Calculated properties

(110) CsCl-type TaMo surface / DFT-r2SCAN / surface energy per unit area: 2.90 J/m^2
TiNiRh2 (Cmcm), (221) surface / DFT-r2SCAN / surface energy per unit area: 2.37 J/m^2